Computed values

CuMgVO₄ (#63), missing vanadium atom; DD-RSH-CAM; trap level Et − Ev (−2/−4): 3.34 eV; trap depth Ec − Et (−2/−4): 0.73 eV
LiAlTe2 (I-42d), Te on Al's site; HSE06; trap level Et − Ev (+3/+1): 0.10 eV; trap depth Ec − Et (+3/+1): 2.98 eV; trap level Et − Ev (+1/0): 1.05 eV; trap depth Ec − Et (+1/0): 2.03 eV; trap level Et − Ev (0/−1): 1.44 eV; trap depth Ec − Et (0/−1): 1.64 eV